{"compound": "elementary step HCOOH* → CHOH* + O* on O-covered Mo(110) with 10.7 preadsorbed O atoms per nm²", "system": "simulation cell of 1.12 nm² in the surface plane", "method": "harmonic transition-state theory on rev-vdW-DF2", "remark": "this method missed its lab check on clean surfaces' barriers; the layer has a lower arrangement that the search missed; the barrier may be far too high, as the path may not begin at the reactant's lowest pose; counts from the reactant's rearranged layer; the top may be too high, as its layer is in a higher form than the reactant's; any barrier to entering the layer is left out", "log10 of the reactive sticking probability at 300 °C, assuming no blocking by the layer": -5.3}
{"compound": "reaction Ru(chd)(CO)3* → Ru(chd)(CO)2* + CO* on Ru(0001) precovered with 10.1 H per nm²", "system": "1.59 nm² cell, chd: 1,3-cyclohexadiene", "method": "harmonic transition-state theory on RPBE//rev-vdW-DF2", "remark": "the search may have missed a lower arrangement of the layer; no saddle was found on the path; may be too fast, as any rise to the separated fragments isn't counted", "log10 of the reactive sticking probability at 300 °C, assuming no blocking by the layer": -3.6}